r2SCAN with HSE06 band edges gives Ta on Mo's site in BaMo4O8(PO4)2 in I-42m an ε(+1/0) − E<sub>v</sub> of 0.96 eV, an E<sub>c</sub> − ε(+1/0) of 2.26 eV, an ε(0/-1) − E<sub>v</sub> of 2.60 eV and an E<sub>c</sub> − ε(0/-1) of 0.61 eV.